wurtzite aluminium nitride, yttrium–hafnium complex (Y(Al)–Hf(Al)), charge -1, spin 1, about Cs symmetry, nucleus: Al with 4 N at 1.86 to 1.93 Å, 3.05 Å from the atom with the most spin by HSE06 (remark: the isotropic part lacks core polarization) → ²⁷Al Fermi contact coupling A_iso 17.0 MHz, ²⁷Al anisotropic hyperfine constant b (A∥ = a + 2b) 0.65 MHz
theta-Al2O3 in C2/m, Mg on Al's site next to Si on Al's site, charge -1, spin 1/2, on the Al site with 4 O at a mean 1.77 Å and the Al site with 6 O at a mean 1.93 Å, about C1 symmetry, nucleus: Al with 6 O at 1.86 to 2.00 Å, 3.27 Å from the atom with the most spin by DD-PBE0 on HSE06 geometries (remark: this charge is never the stable one; the isotropic part lacks core polarization) → ²⁷Al Fermi contact coupling A_iso 44.0 MHz, ²⁷Al anisotropic hyperfine constant b (A∥ = a + 2b) 2.21 MHz